hybrid DFT (HSE06) run on Ag2CdSiSe2S2 (space group No. 42), (010) surface plane, terminated by a half layer of Ag, with Se beneath, from the bulk band edges finished: electron affinity χ = 4.67 eV
r²SCAN with HSE06 band edges run on cubic double perovskite barium magnesium tungstate, K_Ba (remark: further charges may be stable) finished: (0/-1) CTL above the VBM = 0.79 eV, (0/-1) CTL below the CBM = 3.53 eV